formula  symmetry  system  theory  remark  result  experiment
Zn3Rh2PtZr3  P-62m, no. 189  same cell size and shape as Zr3PtNi2Zn3  DFT (PBEsol)  -  mean distance to the nearest neighbour 2.594 Å; mean distance from the Rh site to its 9 nearest neighbours 2.665 Å  -
ZrScSiGeAs2  Pmm2, no. 25  -  DFT (r2SCAN)  -  volume 18.7 Å³/atom  -
SrO2  C2/c  -0.75% biaxial strain in the (001) plane  GLLB-SC  -  theoretical band gap 5.57 eV  -
CdCaO2  R-3m, no. 166  -  DFT (r2SCAN)  -  bulk modulus 131 GPa  -
AgLiAt2  P3m1, no. 156  -  DFT (PBEsol)  doubtful  mean electronic relative permittivity 5.213; long-wavelength refractive index (mean over directions) 2.283  -
Ba2AsCl  P4/mmm, no. 123  -  r²SCAN0  -  theoretical smallest direct gap 1.113 eV  -
CdSe (cadmium selenide)  P42/mnm, no. 136  -  DFT (r2SCAN)  -  lowest optical phonon at the zone centre (negative if imaginary) 11.39 cm⁻¹  -
Ca2CdZnTe2Se2  Pmm2  -  DFT (PBEsol)  -  electron effective mass 0.19 m_e  -
magnesium metasilicate post-perovskite  Cmcm, no. 63  +1.12% [010]/[100] shear strain  TM  -  theoretical smallest direct gap 5.166 eV  unstrained MgSiO3 (enstatite, Pbca): band gap 8.8 eV (300 K, normal-incidence specular reflectance)
TiAg2BaF8  P2/m, no. 10  (100) biaxial strain, ε∥ = +1.5%, ε⊥ = 0  PBEsol+U  -  energy relative to the unstrained cell 2.641 meV/atom; mean in-plane stress, positive in tension 1.755 GPa  -
K2TeCl4I2  I4/mmm  at 4.5 GPa  DFT (r2SCAN)  -  volume 28.7 Å³/atom  -
Na2HgSnSe4  I-4  -  SevenNet-0 (machine-learned potential)  -  formation energy -0.64 eV/atom  -
Pt3CaP  P4mm, no. 99  -  vdW-DF2  -  volume 19.7 Å³/atom  -
zinc-blende InP  F-43m  +2% biaxial strain in the (110) plane  DFT-LDA  -  energy relative to the unstrained cell 8.345 meV/atom; mean in-plane stress, positive in tension 2.639 GPa  -
A15 AuV3  -  -1.6% isotropic strain within the (110) plane  PET-MAD-S 1.6 (machine-learned potential)  without LO-TO splitting  highest zone-center phonon 264 cm-1  -
Cu8Ag  I4/mmm, no. 139  -  GFN1-xTB (tight binding)  -  volume 14.6 Å³/atom  -